{"formula": "AuCs2H", "sg": "P4/mmm, No. 123", "xc": "r2SCAN", "E_form [eV/atom]": -0.28}